Calculated properties

Y diffusion via vacancies in hexagonal titanium diboride (space group P6/mmm) (on Ti's site, paired with a vacancy of Ti) was studied in r²SCAN (remark: not checked against measurements; may not be converged with the cell's size), where its E_b(solute–vacancy), with E_b > 0 for attraction equals -0.13 eV.

the polar Pca2₁ phase of Hf0.5Zr0.5O2 doped with N on 3.12% of anion sites and compensated by vacancies on 1.56% of O sites ((111) film at -2% biaxial strain, one quasi-random Hf16Zr16O61N2 cell, uniform polarization reversal with oxygen crossing the cation planes, through Pbcm) was studied in PBEsol (remark: the same calculation in r2SCAN+rVV10 missed its lab check; real films switch at far lower fields), where its intrinsic coercive field from the maximum slope of the switching path, forward equals 18.2 MV/cm and its E_c (intrinsic, max. path slope, backward) equals 18.3 MV/cm.

RhCl3 + Cl2 → RhCl5 (gas phase, oxidative addition) was studied in transition-state theory with Eckart tunneling on ωB97M-V//ωB97X-D3(BJ) (remark: this method missed its lab check on rates; a ground state's spin is unsure; part of the path wasn't followed, so the barrier may be higher; needs a change of spin, so may be far slower; another path, which needs no crossing of spins, may set the rate; may be far slower at low pressure), where its log10 of the HPL rate coefficient (cm³ molecule⁻¹ s⁻¹) on the triplet PES at 100 °C equals -20.2, its log10 of the HPL rate coefficient (cm³ molecule⁻¹ s⁻¹) on the triplet PES at 200 °C equals -18.7, its log10 of the HPL rate coefficient (cm³ molecule⁻¹ s⁻¹) on the triplet PES at 300 °C equals -17.7 and its log10 of the HPL rate coefficient (cm³ molecule⁻¹ s⁻¹) on the triplet PES at 400 °C equals -17.0.

Within ωB97M-V/C-PCM//B3LYP-D4, the aqueous cleavage of the Si-H bond of Si(SiH3)3-H (a cluster model of silicon) by HF2⁻ (no further explicit waters, etchant at 1 mol/L, associative path) (remark: this method missed its lab check; with so few waters the separated reactants lie too high, so the etchant seems too reactive) is found to have a ΔG of the reactant complex vs. separated reactants (25 °C) of 26.0 kJ/mol, a free energy of the Si–F bond-forming transition state TS1 relative to the isolated reactants at 25 °C of 73.2 kJ/mol, a Gibbs free energy of the intermediate (adduct) relative to the separated reactants at 25 °C of 54.1 kJ/mol, a ΔG‡ of TS2 (Si–H scission with H transfer, 25 °C) measured from the separated reactants of 76.4 kJ/mol and a Gibbs free energy of the product complex relative to the separated reactants at 25 °C of -49.5 kJ/mol.

Within HISS, a regular O atom near the interface of amorphous Al2O3 on SnO(001) (1.5 Å into the amorphous Al2O3 from interface 2, total charge +1, reaction: O-H → H on another O, sought towards the channel's middle) (remark: one path at one site in one model; not checked against measurements) is found to have an activation energy of the forward reaction of 1.76 eV, a backward barrier of 1.93 eV and a total-energy change from initial to final state of -0.17 eV.

An O atom (bonded to 1 In and 3 Zn; 3.47 Å from the defect) at interstitial H (charge -1; as H on metal; nearest metals Zn at 1.6 Å, In at 2.2 Å, Zn at 2.4 Å, Zn at 3.1 Å and In at 3.3 Å) in amorphous oxide of In and Zn in the atomic ratio 1:2 was studied in r²SCAN (remark: not checked against measurements; a learned potential made the glass; usually not the lowest form at this charge; without the cell's charged background, about 0.2 eV higher per unit of positive charge; with the core hole its sign may differ), where its ΔE_B(O 1s, initial state) with respect to the pristine-film O average equals 0.43 eV and its O 1s binding energy shift in the initial-state approximation, relative to the same atom without the defect equals -0.07 eV.

Within PBEsol ΔSCF on r²SCAN+rVV10 geometries, a C atom (bonded to 2 F and C, and to As of the surface) of intact adsorbed hexafluorobutadiene on bare, unpassivated (110) GaAs (coverage 0.74 per nm²) (remark: not checked against measurements) is found to have a C 1s core-electron binding energy shift (ΔCEBE) relative to C bound to 2 F and C in an isolated C4F6 molecule of -2.05 eV.

A Ni-on-Al substitution in wurtzite aluminum nitride (space group P63mc) (charge -2, 1 unpaired electron, no free-carrier scattering, 1e20 defects/cm³, averaged over directions) was studied in HSE06 (partly with r²SCAN force constants) + T-matrix and Boltzmann transport (remark: the same calculation in r2SCAN missed its lab check on dopants that give free carriers; the defect's scattering is probably a little low; leaves out scattering by the defect's spin or reorientation; rough, as an atom is too loosely held to be harmonic), where its phononic thermal conductivity k_ph at 200 K equals 167 W/(m K), its phononic thermal conductivity k_ph at 400 K equals 108 W/(m K) and its phononic thermal conductivity k_ph at 600 K equals 79.2 W/(m K).